Computed values

1. AlBaGe(10-11) surface in P-6m2, no. 187: r²SCAN surface energy σ 0.6 J m-2